Task: estimate the DFT (r2SCAN) result for ZrVS4 [P-6m2].
Answer: net magnetic moment μ 0.2 μB per atom

Task: estimate the DFT (r2SCAN) result for Fe2Co2Pd3Ni [P2/m, monoclinic] (ε_biax = +1.6% in the (001) plane).
Answer: net magnetic moment μ 1.5 μB per atom

Task: estimate the DFT (r2SCAN) result for Zr3Mo2VN6 [P3m1].
Answer: net magnetic moment μ 0.1 μB per atom

Q: What does DFT (r2SCAN) give for Ca2MnGaF9 [P2_1, monoclinic]?
A: The net magnetic moment μ is 0.4 μB per atom.